Computed values

MgHgSi2As4 (I-4, No. 82), cobalt in an interstitial position by the study of a defect (r2SCAN, against HSE06's band edges) → defect's formation energy in mid-gap, under the growth that favours it 2.54 eV, interstitial's formation energy in mid-gap, from its element 1.66 eV
Y3BiO6 (R-3, No. 148), sodium on the yttrium site by the study of a defect (r2SCAN, against HSE06's band edges, with one trapped carrier's self-interaction removed) → defect's formation energy in mid-gap, under the growth that favours it -2.02 eV